Computed values

| Formula | System | Theory | Remark | q_As (IAO, ground state) [e] |
|---|---|---|---|---|
| Al2O3 on In0.5Ga0.5As(110) | As atom (bonded to 1 F at 1.89 Å, 1 Ga at 2.41 Å and 1 In at 2.65 Å; bonded to the added F; 0.7 Å into the In0.5Ga0.5As from the interface) at an As dangling bond (backed by two Ga and one In) with added F (charge 0; 0.9 Å into the In0.5Ga0.5As from the interface) in a stack | HSE06 | one small model of the interface; the alloy is an ordered stand-in | 0.32 |